Relaxed structures from a DFT study of these cases:
- tetrakis(dimethylamido)hafnium adsorbed on a full inhibitor layer of (diethylamino)trimethylsilane (bound by SiMe3(NEt2) → SiC7H18N* + ½ H2; 1.9 per nm²) on bare Ru(0001)
- the reaction Hf(NMe2)4 → C8H23HfN4* + H* (by C-H scission; Hf(NMe2)4 = tetrakis(dimethylamido)hafnium) at a full inhibitor layer of (diethylamino)trimethylsilane (bound by SiMe3(NEt2) → SiC7H18N* + ½ H2; 1.9 per nm²) on bare Ru(0001)
- the reaction [C7H18NSi]* + Hf(NMe2)4 → NMe2* + [C7H18NSi]Hf(NMe2)3* (Hf(NMe2)4 = tetrakis(dimethylamido)hafnium) at a full inhibitor layer of (diethylamino)trimethylsilane (bound by SiMe3(NEt2) → SiC7H18N* + ½ H2; 1.9 per nm²) on bare Ru(0001)
- the reaction Hf(NMe2)4 → Hf(NMe2)3* + NMe2* (Hf(NMe2)4 = tetrakis(dimethylamido)hafnium) at a full inhibitor layer of (diethylamino)trimethylsilane (bound by SiMe3(NEt2) → SiC7H18N* + ½ H2; 1.9 per nm²) on bare Ru(0001)
- tetrakis(dimethylamido)hafnium adsorbed on a full inhibitor layer of (diethylamino)trimethylsilane (bound by SiMe3(NEt2) → SiC7H18N* + ½ H2; 1.9 per nm²), less one molecule per cell, on bare Ru(0001)
- the reaction Hf(NMe2)4 → C8H23HfN4* + H* (by C-H scission; Hf(NMe2)4 = tetrakis(dimethylamido)hafnium) at a full inhibitor layer of (diethylamino)trimethylsilane (bound by SiMe3(NEt2) → SiC7H18N* + ½ H2; 1.9 per nm²), less one molecule per cell, on bare Ru(0001)

They can include metastable forms and reference structures, such as a clean host or a free molecule. Learned potentials proposed many of the starting structures, and made any amorphous part.

A slab (C14H36N2Ru100Si2), relaxed in r2SCAN+rVV10 with the first 50 atoms held:
154
Lattice="13.485 0 0 -6.7425 11.6784 0 0 0 25" pbc="T T F"
Ru 0 1.557 6
Ru 2.697 1.557 6
Ru 5.394 1.557 6
Ru 8.091 1.557 6
Ru 10.788 1.557 6
Ru -1.349 3.893 6
Ru 1.348 3.893 6
Ru 4.045 3.893 6
Ru 6.742 3.893 6
Ru 9.439 3.893 6
Ru -2.697 6.229 6
Ru 0 6.229 6
Ru 2.697 6.229 6
Ru 5.394 6.229 6
Ru 8.091 6.229 6
Ru -4.046 8.564 6
Ru -1.349 8.564 6
Ru 1.348 8.564 6
Ru 4.045 8.564 6
Ru 6.742 8.564 6
Ru -5.394 10.9 6
Ru -2.697 10.9 6
Ru 0 10.9 6
Ru 2.697 10.9 6
Ru 5.394 10.9 6
Ru 1.348 0.779 8.126
Ru 4.045 0.779 8.126
Ru 6.742 0.779 8.126
Ru 9.439 0.779 8.126
Ru 12.136 0.779 8.126
Ru 0 3.114 8.126
Ru 2.697 3.114 8.126
Ru 5.394 3.114 8.126
Ru 8.091 3.114 8.126
Ru 10.788 3.114 8.126
Ru -1.349 5.45 8.126
Ru 1.348 5.45 8.126
Ru 4.045 5.45 8.126
Ru 6.742 5.45 8.126
Ru 9.439 5.45 8.126
Ru -2.697 7.786 8.126
Ru 0 7.786 8.126
Ru 2.697 7.786 8.126
Ru 5.394 7.786 8.126
Ru 8.091 7.786 8.126
Ru -4.046 10.121 8.126
Ru -1.349 10.121 8.126
Ru 1.348 10.121 8.126
Ru 4.045 10.121 8.126
Ru 6.742 10.121 8.126
Ru -1.353 3.895 10.25
Ru 1.35 3.902 10.247
Ru 6.746 3.891 10.247
Ru 0.003 6.225 10.246
Ru 2.683 6.222 10.225
Ru 8.088 6.221 10.247
Ru 4.044 8.569 10.247
Ru 6.744 8.568 10.249
Ru -5.405 10.897 10.224
Ru -2.69 10.898 10.246
Ru 2.697 10.903 10.25
Ru 0.001 1.556 10.271
Ru 2.69 1.556 10.256
Ru 5.395 1.559 10.257
Ru 8.09 1.558 10.253
Ru 10.785 1.56 10.25
Ru 4.046 3.891 10.267
Ru 9.441 3.889 10.255
Ru -2.694 6.228 10.259
Ru 5.394 6.223 10.257
Ru -4.043 8.561 10.251
Ru -1.35 8.566 10.251
Ru 1.347 8.57 10.257
Ru 0 10.899 10.261
Ru 5.395 10.901 10.258
Ru 1.342 0.775 12.339
Ru 4.084 0.805 12.3
Ru 6.736 0.773 12.307
Ru 9.446 0.774 12.31
Ru 12.095 0.793 12.298
Ru -0.003 3.134 12.321
Ru 2.714 3.075 12.299
Ru 5.397 3.106 12.306
Ru 8.093 3.114 12.306
Ru 10.779 3.11 12.304
Ru 4.05 5.442 12.333
Ru 6.754 5.443 12.301
Ru 9.441 5.45 12.3
Ru -1.359 5.459 12.295
Ru 8.096 7.733 12.287
Ru -2.683 7.774 12.309
Ru -0.034 7.811 12.301
Ru 2.699 7.798 12.321
Ru 5.434 7.811 12.294
Ru -4.039 10.123 12.307
Ru -1.333 10.118 12.306
Ru 1.351 10.138 12.304
Ru 4.054 10.134 12.3
Ru 1.37 5.47 12.367
Ru 6.743 10.11 12.377
C 2.609 6.213 13.963
C -5.476 10.753 13.968
H -4.35 10.45 14.112
H 3.638 5.736 14.206
H 2.803 7.347 14.172
H 1.282 0.183 14.263
H -0.033 3.315 14.333
H 6.293 7.745 14.841
H -3.424 7.946 14.829
H -0.735 4.832 14.949
H -0.448 7.073 15.068
H 8.478 7.288 15.211
H 5.168 9.06 15.204
C -0.199 3.937 15.283
H 1.656 2.33 15.476
C 6.1 8.582 15.521
H 11.466 2.856 15.633
Si 1.704 5.905 15.619
Si 7.467 9.85 15.591
H 2.987 3.434 15.695
C -4.149 7.797 15.663
H 0.77 8.177 15.698
N 1.072 4.304 15.823
C 0.353 7.171 15.808
C 1.988 3.187 16.078
C -1.099 3.101 16.172
H -3.227 5.935 16.21
N -4.579 9.084 16.183
H -2.543 9.581 16.197
H -3.61 10.961 16.224
H 6.023 11.669 16.341
H -0.62 2.167 16.461
H 5.959 8.175 16.529
C -3.482 9.948 16.632
C -3.51 6.875 16.691
H -0.091 7.095 16.805
H 3.449 7.17 16.798
C 6.912 11.19 16.76
H 0.928 0.282 16.914
H 3.831 5.453 16.853
C 3.014 6.175 16.926
H -1.354 3.657 17.078
H -2.606 7.318 17.114
C 2.093 2.797 17.547
H 9.28 6.659 17.505
H 2.769 1.947 17.668
H 6.642 10.773 17.732
H 2.595 6.117 17.933
H 1.118 2.525 17.954
H 2.483 3.625 18.139
C -3.365 10.043 18.147
H -2.524 10.681 18.429
H -3.217 9.058 18.591
H -4.276 10.467 18.575
